{"formula": "wurtzite ZnS with Ca on 8.33% of the cation sites", "case": "stress-free, one quasi-random Zn44Ca4S48 cell, single domain", "xc": "DFT-HSE06", "remark": "not checked against measurements", "elastic constant C11 [GPa]": 110, "elastic constant C12 [GPa]": 55, "elastic constant C13 [GPa]": 46, "elastic constant C33 [GPa]": 111, "elastic constant C44 [GPa]": 26}
{"formula": "La,Mo-codoped polar orthorhombic ZrO2 (Pca2₁) with 12.5% La and 6.25% Mo on the cation sites", "case": "at zero stress, single quasirandom Zr26La4Mo2O64 supercell without domain walls, tensor axes: 1 long axis, 3 along P (P = 0 in fluorite)", "xc": "DFT-PBEsol", "remark": "not checked against measurements", "elastic constant C11 [GPa]": 262, "elastic constant C22 [GPa]": 315, "elastic constant C33 [GPa]": 317, "elastic constant C23 [GPa]": 121, "elastic constant C13 [GPa]": 93, "elastic constant C12 [GPa]": 112}
{"formula": "beryllium- and zirconium-codoped wurtzite GaN, with 4.17% and 4.17% of cation sites occupied, respectively", "case": "single-domain, fully relaxed Ga44Be2Zr2N48 supercell, one special quasi-random structure", "xc": "r2SCAN+rVV10", "remark": "not checked against measurements", "elastic constant C11 [GPa]": 348, "elastic constant C12 [GPa]": 135, "elastic constant C13 [GPa]": 104, "elastic constant C33 [GPa]": 377, "elastic constant C44 [GPa]": 92}
{"formula": "Y,V-codoped polar orthorhombic HfO2 (Pca2₁) with 3.12% Y and 3.12% V on the cation sites", "case": "at zero stress, single quasirandom Hf30YVO64 supercell without domain walls, tensor axes: 1 long axis, 3 along P (P = 0 in fluorite)", "xc": "DFT-HSE06", "remark": "not checked against measurements", "elastic constant C11 [GPa]": 300, "elastic constant C22 [GPa]": 397, "elastic constant C33 [GPa]": 391, "elastic constant C23 [GPa]": 125, "elastic constant C13 [GPa]": 82, "elastic constant C12 [GPa]": 115}
{"formula": "Ho-doped polar orthorhombic HfO2 (Pca2₁) with Ho on 6.25% of cation sites and charge-compensating vacancies on 1.56% of O sites", "case": "at zero stress, single quasirandom Hf30Ho2O63 supercell without domain walls, tensor axes: 1 long axis, 3 along P (P = 0 in fluorite)", "xc": "DFT-r2SCAN", "remark": "not checked against measurements", "elastic constant C11 [GPa]": 366, "elastic constant C22 [GPa]": 396, "elastic constant C33 [GPa]": 394, "elastic constant C23 [GPa]": 129, "elastic constant C13 [GPa]": 110, "elastic constant C12 [GPa]": 143}
{"formula": "polar o-HfO2 with 6.25% of the cations replaced by La, placed by filling adjacent cation planes normal to its b axis in turn, and 1.56% of the O sites vacant for compensation", "case": "mechanically free, Hf30La2O63 cell, monodomain, long axis as 1, polarization as 3, sign of P taken from the fluorite reference", "xc": "r2SCAN+rVV10", "remark": "not checked against measurements", "elastic constant C11 [GPa]": 362, "elastic constant C22 [GPa]": 384, "elastic constant C33 [GPa]": 374, "elastic constant C23 [GPa]": 129, "elastic constant C13 [GPa]": 104, "elastic constant C12 [GPa]": 142}
{"formula": "polar orthorhombic (Pca21) Hf0.75Zr0.25O2 with Si on 6.25% of the cation sites", "case": "at zero stress, single quasirandom Hf23Zr7Si2O64 supercell without domain walls, tensor axes: 1 long axis, 3 along P (P = 0 in fluorite)", "xc": "r2SCAN+rVV10", "remark": "not checked against measurements", "elastic constant C11 [GPa]": 299, "elastic constant C22 [GPa]": 392, "elastic constant C33 [GPa]": 379, "elastic constant C23 [GPa]": 138, "elastic constant C13 [GPa]": 82, "elastic constant C12 [GPa]": 127}
{"formula": "polar orthorhombic (Pca21) ZrO2 with Ho on 18.8% of the cation sites and compensating vacancies on 4.69% of the O sites", "case": "stress-free, one quasi-random Zr26Ho6O61 cell, single domain, axis 1 the long one and 3 along the polarization as counted from fluorite", "xc": "r2SCAN+rVV10", "remark": "not checked against measurements; the polar phase is strongly distorted; a more distorted form of the stress-free polar phase is lower", "elastic constant C11 [GPa]": 308, "elastic constant C22 [GPa]": 380, "elastic constant C33 [GPa]": 381, "elastic constant C23 [GPa]": 132, "elastic constant C13 [GPa]": 103, "elastic constant C12 [GPa]": 127}
{"formula": "wurtzite Zn0.67Mg0.33O with Ca on 16.7% of the cation sites", "case": "stress-free, one quasi-random Zn24Mg16Ca8O48 cell, single domain", "xc": "DFT-PBEsol", "remark": "not checked against measurements", "elastic constant C11 [GPa]": 173, "elastic constant C12 [GPa]": 107, "elastic constant C13 [GPa]": 97, "elastic constant C33 [GPa]": 132, "elastic constant C44 [GPa]": 40}
{"formula": "Cd-doped wurtzite ZnO with Cd on 8.33% of cation sites", "case": "(0001) layer biaxially strained by +2%, one quasi-random Zn44Cd4O48 structure, one polar domain", "xc": "DFT-PBEsol", "remark": "not checked against measurements; the gap is narrow, which makes responses unsure", "elastic constant C11 [GPa]": 189, "elastic constant C12 [GPa]": 111, "elastic constant C13 [GPa]": 100, "elastic constant C33 [GPa]": 167, "elastic constant C44 [GPa]": 38}
{"formula": "polar orthorhombic (Pca21) HfO2 with Sr on 3.12% of the cation sites and W on 3.12% of the cation sites", "case": "stress-free, one quasi-random Hf30SrWO64 cell, single domain, axis 1 the long one and 3 along the polarization as counted from fluorite", "xc": "DFT-HSE06", "remark": "not checked against measurements", "elastic constant C11 [GPa]": 309, "elastic constant C22 [GPa]": 397, "elastic constant C33 [GPa]": 387, "elastic constant C23 [GPa]": 126, "elastic constant C13 [GPa]": 84, "elastic constant C12 [GPa]": 119}
{"formula": "Al,Mo-codoped polar orthorhombic Hf0.5Zr0.5O2 (Pca2₁) with 12.5% Al and 6.25% Mo on the cation sites", "case": "at zero stress, single quasirandom Hf13Zr13Al4Mo2O64 supercell without domain walls, tensor axes: 1 long axis, 3 along P (P = 0 in fluorite)", "xc": "DFT (LDA)", "remark": "not checked against measurements", "elastic constant C11 [GPa]": 283, "elastic constant C22 [GPa]": 338, "elastic constant C33 [GPa]": 353, "elastic constant C23 [GPa]": 103, "elastic constant C13 [GPa]": 75, "elastic constant C12 [GPa]": 99}
{"formula": "polar orthorhombic (Pca21) ZrO2 with C on 3.12% of the anion sites and compensating vacancies on 3.12% of the O sites", "case": "mechanically free, Zr32C2O60 cell, monodomain, long axis as 1, polarization as 3, sign of P taken from the fluorite reference", "xc": "DFT (LDA)", "remark": "not checked against measurements", "elastic constant C11 [GPa]": 371, "elastic constant C22 [GPa]": 406, "elastic constant C33 [GPa]": 400, "elastic constant C23 [GPa]": 145, "elastic constant C13 [GPa]": 130, "elastic constant C12 [GPa]": 159}
{"formula": "wurtzite ZnO with Ca on 50% of the cation sites", "case": "stress-free, one quasi-random Zn24Ca24O48 cell, single domain", "xc": "DFT-HSE06", "remark": "not checked against measurements", "elastic constant C11 [GPa]": 141, "elastic constant C12 [GPa]": 95, "elastic constant C13 [GPa]": 82, "elastic constant C33 [GPa]": 81, "elastic constant C44 [GPa]": 46}
{"formula": "polar Pca2₁ ZrO2 with cation-site V and anion-site N fractions of 6.25% and 3.12% respectively", "case": "at zero stress, single quasirandom Zr30V2O62N2 supercell without domain walls, tensor axes: 1 long axis, 3 along P (P = 0 in fluorite)", "xc": "r2SCAN+rVV10", "remark": "not checked against measurements", "elastic constant C11 [GPa]": 313, "elastic constant C22 [GPa]": 366, "elastic constant C33 [GPa]": 366, "elastic constant C23 [GPa]": 121, "elastic constant C13 [GPa]": 93, "elastic constant C12 [GPa]": 119}
{"formula": "Lu-doped wurtzite GaN with Lu on 33.3% of cation sites", "case": "(0001) layer biaxially strained by +2%, one quasi-random Ga32Lu16N48 structure, one polar domain", "xc": "DFT (LDA)", "remark": "not checked against measurements", "elastic constant C11 [GPa]": 249, "elastic constant C12 [GPa]": 124, "elastic constant C13 [GPa]": 118, "elastic constant C33 [GPa]": 196, "elastic constant C44 [GPa]": 79}
{"formula": "Sr,Mo-codoped polar orthorhombic HfO2 (Pca2₁) with 3.12% Sr and 3.12% Mo on the cation sites", "case": "at zero stress, single quasirandom Hf30SrMoO64 supercell without domain walls, tensor axes: 1 long axis, 3 along P (P = 0 in fluorite)", "xc": "r2SCAN+rVV10", "remark": "not checked against measurements", "elastic constant C11 [GPa]": 357, "elastic constant C22 [GPa]": 394, "elastic constant C33 [GPa]": 379, "elastic constant C23 [GPa]": 129, "elastic constant C13 [GPa]": 104, "elastic constant C12 [GPa]": 138}
{"formula": "wurtzite ZnO with Na on 16.7% of the cation sites and In on 16.7% of the cation sites", "case": "stress-free, one quasi-random Zn32Na8In8O48 cell, single domain", "xc": "DFT-r2SCAN", "remark": "not checked against measurements; the gap is narrow, which makes responses unsure", "elastic constant C11 [GPa]": 155, "elastic constant C12 [GPa]": 96, "elastic constant C13 [GPa]": 83, "elastic constant C33 [GPa]": 128, "elastic constant C44 [GPa]": 32}
{"formula": "Ba,Ta-codoped polar orthorhombic HfO2 (Pca2₁) with 3.12% Ba and 6.25% Ta on the cation sites", "case": "at zero stress, single quasirandom Hf29Ta2BaO64 supercell without domain walls, tensor axes: 1 long axis, 3 along P (P = 0 in fluorite)", "xc": "r2SCAN+rVV10", "remark": "not checked against measurements", "elastic constant C11 [GPa]": 377, "elastic constant C22 [GPa]": 396, "elastic constant C33 [GPa]": 372, "elastic constant C23 [GPa]": 131, "elastic constant C13 [GPa]": 110, "elastic constant C12 [GPa]": 150}
{"formula": "Tm-doped polar orthorhombic Hf0.5Zr0.5O2 (Pca2₁) with Tm on 6.25% of cation sites and charge-compensating vacancies on 1.56% of O sites", "case": "at zero stress, single quasirandom Hf15Zr15Tm2O63 supercell without domain walls, tensor axes: 1 long axis, 3 along P (P = 0 in fluorite)", "xc": "DFT (LDA)", "remark": "not checked against measurements", "elastic constant C11 [GPa]": 397, "elastic constant C22 [GPa]": 392, "elastic constant C33 [GPa]": 382, "elastic constant C23 [GPa]": 135, "elastic constant C13 [GPa]": 134, "elastic constant C12 [GPa]": 167}
{"formula": "sodium- and boron-codoped wurtzite ZnO, with 8.33% and 8.33% of cation sites occupied, respectively", "case": "single-domain, fully relaxed Zn40Na4B4O48 supercell, one special quasi-random structure", "xc": "DFT-r2SCAN", "remark": "not checked against measurements", "elastic constant C11 [GPa]": 169, "elastic constant C12 [GPa]": 99, "elastic constant C13 [GPa]": 91, "elastic constant C33 [GPa]": 177, "elastic constant C44 [GPa]": 36}